DFT results

Task: estimate the PBEsol result for Au substituting for Ag in MgAg2Al (Fm-3m) (1 in 16).
Answer: average DOS within approximately ±0.4 eV of the Fermi level 0.242 states/eV per atom

Task: estimate the BLYP result for Ga4Al2SbP2N3 (Pm).
Answer: average DOS within approximately ±0.4 eV of the Fermi level 0.153 states/eV per atom

Task: estimate the PBEsol result for F substituting for O (next to 1 Nb and 2 V) in VNbO4 (Imm2) (6.25% F) (remark: doubtful: the average over energy may be far from the value at the Fermi level itself, and can even change the other way).
Answer: average DOS within approximately ±0.4 eV of the Fermi level 0.315 states/eV per atom and spin polarization around the Fermi energy 56.57 %

Task: estimate the PBE result for a neutral N vacancy in Nb6CN2 (P-3m1) (36-atom cell).
Answer: average DOS within approximately ±0.4 eV of the Fermi level 0.544 states/eV per atom

Q: What does PBE give for Ta3CP2 (R32) (remark: doubtful)?
A: The average DOS within approximately ±0.4 eV of the Fermi level is 0.561 states/eV per atom.

Task: estimate the PBE result for cubic Laves phase YIr2.
Answer: average DOS within approximately ±0.4 eV of the Fermi level 0.701 states/eV per atom

Q: What does r2SCAN+D3(BJ) give for a substitutional tungsten impurity at the tantalum site (site 1 of 2) in Ta2NbP3 (C2) (1 out of 10)?
A: The average DOS within approximately ±0.4 eV of the Fermi level is 0.182 states/eV per atom.

Task: estimate the PBEsol result for WSiGe (Pmmn).
Answer: average DOS within approximately ±0.4 eV of the Fermi level 0.203 states/eV per atom